Simulation summary

1. Rb2PdH2 (space group I4/mmm), (001) surface, 12.7 Å film: r²SCAN electron affinity 0.41 eV
2. Sr<sub>2</sub>ScO<sub>3</sub>Cl (100) (space group P4/nmm), thickness t = 10.2 Å: HSE electron affinity 1.39 eV
3. Ba<sub>4</sub>As<sub>2</sub>O (100) (space group I4mm), thickness t = 10.1 Å: r²SCAN electron affinity 1.31 eV
4. GeSiO<sub>4</sub> (010) (space group Cmmm), thickness t = 15.3 Å: DFT-LDA electron affinity 5.48 eV